Computed values

| formula | case | theory | remark | result |
|---|---|---|---|---|
| F in fcc Cu at the Σ = 11 symmetric tilt boundary, GB plane (113), rotation axis [1-10] | 1 solute atom per 0.85 nm² | DFT (r2SCAN) | not checked against measurements | free-surface segregation energy, ΔE_seg^FS, relative to substitutional solute in bulk Cu, with the solute where cleavage leaves it (negative = segregation favored) -2.08 eV |
| Cl at the coincidence interface of Cu(111) with Ta-terminated WC-type TaN(0001) | one solute atom per 0.66 nm², matched at 4:3 surface cells, rotated by 30°, TaN strained by -0.6% and -0.6% | DFT (r2SCAN) | not checked against measurements; an idealized interface, with no sites tried inside the TaN; the host has moments that may be an artifact; the conductor would break within itself first | ΔE_seg^s, bulk Cu substitutional site → TaN fracture surface (negative if segregation is favored) -5.45 eV |